Simulation summary

Compound & Symmetry & Method & Bulk modulus [GPa] \\
\hline
As$_{2}$Ga$_{6}$In$_{6}$O$_{23}$ & P321, No. 150 & r2SCAN+rVV10 & 129 \\